Task: estimate the r2SCAN+rVV10 result for a free-standing (100) film of 6 cation layers cut from polar orthorhombic (Pca21) HfO2 (polar axis c, with 4 H2O taken up on each face per 25 Å² cell) (remark: not checked against measurements; the bare film is only metastable; some molecules are loosely bound and turn easily; sensitive to the arrangement of H).
Answer: ionisation energy minus that of the adsorbate-free film (taken from the bulk valence band edge, mean of both sides) -2.40 eV

Task: estimate the DFT-HSE06 result for a Hf_Si-Mg_Si pair in α-quartz silica (in its lowest form at each charge) (remark: the pair may not be bound; depends on the cell's size; not checked against measurements).
Answer: shift per unit pressure of the (-1/-2) defect level measured from the valence band edge, ET − EV 36 meV/GPa and pressure coefficient of EC − ε(-1/-2) 69 meV/GPa